First-principles data

Si–Ge bond oxidation in Si(GeH3)F2-GeH3 (SiGe cluster model) by aqueous H2O2, 3 further explicit waters, etchant at 1 mol/L, multistep oxidation / ωB97M-V/C-PCM//B3LYP-D4 (remark: this method missed its lab check; ωB97M-V's barriers for Ge and SiGe are far above those from measured etch rates) / maximum Gibbs energy rise from the reactants or any minimum to a later transition state at 25 °C: 85.8 kJ/mol / log10 of the Eyring rate constant per bond (s⁻¹) at 25 °C and 1 M etchant: -2.2
Si–O bond rupture in the SiF3-OSi(NH2)3 cluster model of silicon oxynitride on acid hydrolysis by H3O⁺ in aqueous medium, 3 further explicit waters, etchant at 1 mol/L, an alternative to the lowest path found, associative path / LC-ωPBE-D3(BJ)/SMD//B3LYP-D4 (remark: this method missed its lab check; rough, as a constrained structure stands in for a saddle) / maximum Gibbs energy rise from the reactants or any minimum to a later transition state at 25 °C: 43.2 kJ/mol
Si-H cleavage by H2O(l) in Si(OH)F2-H, 3 further explicit waters, in pure water, an alternative to the lowest path found, associative path / LC-ωPBE-D3(BJ)/SMD//B3LYP-D4 (remark: this method missed its lab check) / maximum Gibbs energy rise from the reactants or any minimum to a later transition state at 25 °C: 76.1 kJ/mol
the aqueous oxidation of the Ge-Ge bond of GeH(GeH3)F-GeH3 (a cluster model of germanium) by HO2⁻, 3 further explicit waters, etchant at 1 mol/L, multistep oxidation / LC-ωPBE-D3(BJ)/SMD//B3LYP-D4 (remark: this method missed its lab check; ωB97M-V's barriers for Ge and SiGe are far above those from measured etch rates) / maximum Gibbs energy rise from the reactants or any minimum to a later transition state at 25 °C: 112.7 kJ/mol / log10 of the Eyring rate constant per bond (s⁻¹) at 25 °C and 1 M etchant: -7.0
Si–O scission (cluster: Si(CH3)3-OSiH3, model for: low-k OSG, etchant: aq. HF2⁻), 3 further explicit waters, etchant at 1 mol/L, an alternative to the lowest path found, direct path with no adduct / r²SCAN-D4/SMD//B3LYP-D4 (remark: this method missed its lab check) / maximum Gibbs energy rise from the reactants or any minimum to a later transition state at 25 °C: 90.0 kJ/mol
Al-O bond breaking by H2O2(aq), without O-O scission, in Al2O3 modeled as an AlF2(H2O)-OAl(OH)2(H2O) cluster, 3 further explicit waters, etchant at 1 mol/L, a path on which the metal first binds the new group / LC-ωPBE-D3(BJ)/SMD//B3LYP-D4 (remark: this method missed its lab check; the metal has fewer neighbors than in many solids, so may react far more easily than its film; the metal may hold too few waters; ωB97M-V's barriers on metals are below measured ones; forms with a further bridge, which can be much lower, were left out) / maximum Gibbs energy rise from the reactants or any minimum to a later transition state at 25 °C: 52.0 kJ/mol / log10 of the Eyring rate constant per bond (s⁻¹) at 25 °C and 1 M etchant: 3.7
Si–O bond cleavage in Si(OH)F2-OSiH3 (a cluster model of SiO2) by HF2⁻ in aqueous solution, 4 further explicit waters, etchant at 1 mol/L, associative path / PBE0-D3(BJ)/SMD//B3LYP-D4 (remark: this method missed its lab check) / Gibbs free energy barrier at 25 °C (largest rise from the reactants or any preceding minimum, including off-path minima): 34.1 kJ/mol / log10 of the Eyring rate constant per bond (s⁻¹) at 25 °C and 1 M etchant: 6.8
aqueous cleavage of the Si-O bond of Si(CH(CH3)2)(OH)2-OSiH3 (a cluster model of a low-k film or a silane's monolayer) by HF with H3O⁺, 3 further explicit waters, etchant at 1 mol/L, its parts already together, an alternative to the lowest path found, associative path / PBE0-D3(BJ)/SMD//B3LYP-D4 (remark: this method missed its lab check) / maximum Gibbs energy rise from the reactants or any minimum to a later transition state at 25 °C: 75.6 kJ/mol